{"formula": "4H-silicon carbide", "case": "vacancy on the carbon sublattice neighboring the hydrogen interstitial (V_C–H_i), 4H polytype, charge 0, spin 1/2, on the quasi-cubic site of C, about Cs symmetry, nucleus: C with 4 Si at 1.88 to 1.91 Å, 4.82 Å from the atom with the most spin", "xc": "HSE06", "A(¹³C) principal value (smallest in magnitude) [MHz]": 22.1, "intermediate-magnitude principal value of the ¹³C hyperfine tensor [MHz]": 22.4, "¹³C hyperfine principal value A_zz (largest in magnitude) [MHz]": 32.7, "core spin-polarisation contribution to the ¹³C Fermi contact term [MHz]": -3.05}